DFT results

CH3C(O)NC adsorbed on the Rh(111) surface by rev-vdW-DF2 => nearest-neighbour C_ads–Rh_surf distance 2.01 Å, nearest-neighbour O_ads–Rh_surf distance 2.07 Å, maximum C-N bond length within the adsorbate 1.34 Å, d(C–C) in the adsorbate 1.50 Å, maximum C-H bond length within the adsorbate 1.10 Å, C-O bond length of the adsorbed species 1.28 Å